DFT results

Q: What does DFT (r2SCAN) give for Nb at a Σ17(530)[001] STGB of bcc Mo (one segregated atom for every 0.87 nm² of boundary) (remark: not checked against measurements)?
A: The free-surface segregation energy from a substitutional site in bulk Mo (negative if bound) (solute left where the cleavage finds it) is -0.14 eV.